First-principles data

Calculations on CH2OH(a) → CHOH(a) + H(a) on CoSi(100)-Co/Si with r2SCAN+rVV10//rev-vdW-DF2 (remark: not checked against measurements; the slab's lower magnetic state isn't used) yield a reaction energy (each species adsorbed separately) of 0.26 eV.